Simulation summary

Task: estimate the HSE06 result for a Si dangling bond (backed by three C) near the interface of SiO2 on the polar faces of 4H-SiC (model 3) (0.6 Å into the 4H-SiC from interface 1, the Si face, (0001), of 4H-SiC against SiO2, total charge 0, reaction: Si-H → bare Si + H on a nearby anion) (remark: one path at one site in one model; this method missed its lab check).
Answer: forward barrier 3.27 eV, reverse barrier 0.08 eV and reaction energy (final less initial state) 3.19 eV

Q: What does RPBE on r²SCAN geometries give for one impact of a neutral 50 eV Xe atom on clean (-111) surface of monoclinic HfO2 (incident along the normal, on a line that passes 0.80 Å from O 1.2 Å below the top and 1.59 Å from Hf 1.2 Å below the top, slab at 0 K, at the moment of the greatest force on the projectile) (remark: not checked against measurements; one trajectory, not a mean)?
A: The potential energy (relative to the slab at rest and the projectile far away) is 20.42 eV.

Q: What does DD-PBE0 on HSE06 geometries give for the O self-interstitial neighboring Y-site Ge (O_i–Ge_Y) in C-type Y2O3 (charge 0, spin 1/2, on the Y site with 6 O at a mean 2.28 Å, about C1 symmetry, nucleus: O with 1 Ge at 1.75 Å and 3 Y at 2.43 to 3.03 Å, 2.19 Å from the atom with the most spin) (remark: this charge is never the stable one)?
A: The isotropic ¹⁷O hyperfine coupling a is -111 MHz, the axial ¹⁷O hyperfine coupling b (A∥ = a + 2b) is -21.9 MHz, the quadrupole coupling eQVzz/h of ¹⁷O is -6.80 MHz and the net spin on the atom (in its Voronoi cell) is 0.133 electrons.

Q: What does PBEsol + non-self-consistent spin-orbit coupling on rescaled r²SCAN geometries give for a free-standing 1.17 nm thick (111) film of HfN (Fm-3m) (9 atomic layers, both faces Hf-terminated) (remark: functionals differ widely on its moments)?
A: The density of states at the Fermi level is 0.764 states/(eV atom).